First-principles data

According to GGA-PBE, ordered Sn0.5Ge0.5 [No. 12] has a density of states within about 0.2 eV of the Fermi level of 0.465 states/eV per atom.
At the PBEsol+D3 level, ordered AlSe0.5S0.5 [No. 187] shows a mean electron mass of 0.78 electron masses.
At the PET-OMat-S+D3(BJ) (machine-learned potential) level, Mo2 S1 Se2 Te1 [No. 6] shows a volume of 20.3 Å³ per atom.
At the SCAN level, Ga3N2As [Imm2] (remark: doubtful: it includes the strain energy of another functional's geometry) shows an energy of formation of -0.30 eV per atom.